crystal	functional	remark	v_L [km/s]	shear-wave velocity V_S [km/s]
a-Si-B-P-O (cation ratio Si:B:P = 58:23:19)	r2SCAN+rVV10	a learned potential made the glass	4.96	2.93
a-Si26.4B13O37.6N23.1	r2SCAN+rVV10	a learned potential made the glass	7.54	4.36
amorphous Si68Mg26B6 oxynitride with 45% N	r2SCAN+rVV10	a learned potential made the glass	7.64	4.36
a-Si-B-Ti-O (cation ratio Si:B:Ti = 58:33:9)	r2SCAN+rVV10	a learned potential made the glass	4.96	2.87
a-Si-Na-B-O (cation ratio Si:Na:B = 59:33:8)	r2SCAN+rVV10	a learned potential made the glass	4.90	2.87
amorphous Si55B45 oxynitride with 37% N	r2SCAN+rVV10	a learned potential made the glass	7.09	3.98
amorphous Si60B40 oxynitride with 50% N	r2SCAN+rVV10	a learned potential made the glass	7.77	4.46
a-Si25.8B6.4Al3.4Ba2.3O49.1N13	r2SCAN+rVV10	a learned potential made the glass	5.96	3.44